formula  space group  method  remark  mean density of states in a window of roughly ±0.2 eV centred on EF [states/eV per atom]
Cu2Tl2SSe3  #5  DFT-r2SCAN  doubtful  0.041